Computed values

Formula & Case & Functional & Remark & Mean bond distance of the stretching bonds [Å] \\
\hline
α-cristobalite SiO2(101) with 4.9 single silanols per nm² & band of the symmetric C-H stretch of CH2 bonded to C and Mo (one mode per cell) at the reacting site after the step O-MoCl4* + BEt3 → O-MoEtCl3* + BEt2Cl (earlier: MoCl5 binds at O-H and loses Cl as HCl), 1.6 nm² cell & PBEsol & the product may have lower forms & 1.098 \\